Simulation summary

compound, symmetry, theory, result
Ti4S7Te, #160, PET-MAD-S 1.6 (machine-learned potential), V/N 20.7 Å³ per atom
VSbO5, #129, r2SCAN+D3(BJ), formation energy per atom -1.77 eV atom⁻¹